Q: What does r2SCAN give for C on P's site next to O on P's site in zinc-blende InP in F-43m (charge 0, Cs symmetry, atom: the defect's O, with 3 In as neighbours) (remark: the structure may be metastable in r2SCAN)?
A: The highest single-atom vibrational wavenumber with all other atoms frozen is 379 cm⁻¹, the single-atom vibrational frequency along the axis of intermediate stiffness with all other atoms frozen is 375 cm⁻¹ and the single-atom vibrational frequency in the softest direction with all other atoms frozen is 216 cm⁻¹.

Task: estimate the CCSD(T)//ωB97X-D3(BJ) result for the gas-phase ligand exchange MoBr4 + SiCl4 → MoBr3Cl + SiBrCl3 (remark: not checked against measurements).
Answer: enthalpy change from reactants to products at 298 K 16.8 kJ mol⁻¹

Q: What does rev-vdW-DF2//r²SCAN+rVV10 give for the etch step (*Ge)(*GeH)2Ge• + CCl4(g) → (*Ge)(*GeH)2GeCl + CCl3(g) (the dangling bond taking Cl from CCl4) on Ge(110), with one H on each top Ge atom (1.36 nm² cell) (remark: r2SCAN+rVV10 missed its lab check on barriers; semilocal DFT tends to lower or remove radicals' barriers)?
A: The barrier height ΔE‡ above the adsorbed pre-reaction complex is 0.00 eV, the TS energy relative to isolated reactants is -0.36 eV, the reverse barrier from the adsorbed products is 0.66 eV and the overall reaction barrier, taken as the greatest climb from any state to a later one on the energy profile including desorption is 0.27 eV.

Task: estimate the rev-vdW-DF2 result for the reaction Co(tmeda)Cl2* → Co(CH3N(CH3)CH2CHN(CH3)CH3)Cl2* + H* on Si-terminated CoSi2(111) precovered with 16.1 Si per nm² (1.49 nm² cell, tmeda: tetramethylethylenediamine) (remark: this method missed its lab check on clean surfaces' barriers; only an estimate, as no saddle converged; a reactant or product has no intact minimum).
Answer: transition-state energy referenced to the vapour-phase reactant -0.95 eV